Q: What does rev-vdW-DF2 give for an ultrathin sheet of gallium selenide (GaSe)?
A: The theoretical Eg (direct) is 1.987 eV.

Q: What does LDA give for an ultrathin sheet of gallium(II) sulfide (GaS)?
A: The theoretical Eg (direct) is 2.520 eV.